First-principles data

According to DFT (PBEsol), copper substituting for palladium in PdMnNb₂ [P4/mmm, No. 123] (1 in 8) has a substitution energy of 1.08 eV.
At the SCAN+rVV10 level, hafnium substituting for calcium in CaGe₂O₅ [P1̄, No. 2] (1 in 4) (remark: doubtful: it includes the strain energy of another functional's geometry) shows a substitution energy of 1.60 eV.
According to HSE06 hybrid DFT, bismuth substituting for tantalum (site 2 of 2) in ordered TaW₀.₅Mo₀.₅N₂ [P2/m, No. 10] (1 in 8) has a substitution energy of 7.55 eV.
At the r2SCAN meta-GGA level, fluorine substituting for oxygen in infinite-layer CuSrO₂ [P4/mmm, No. 123] (1 in 16) shows a substitution energy of -1.71 eV.